First-principles data

With GGA-PBEsol, we obtain for the (010) MoPt2-type Pt₂V surface (7.6 Å slab) (remark: doubtful: it includes the strain energy of another functional's geometry) a surface energy σ of 3.04 J/m^2.
With PET-OMat-S (machine-learned potential), we obtain for the (112̄0) Ag₂As₂Ce surface (P3̄m1) (6.5 Å slab) a surface energy σ of 0.79 J/m^2.
With MS2, we obtain for a 2D sheet of S₂Se₂SnTi (P2/m) (layer count 2) an electron work function of 5.99 eV.
Calculations on the (112̄0) GeN₂Zn surface (R3m) (8.1 Å slab) with r2SCANh yield an E_vac − E_CBM of 4.83 eV.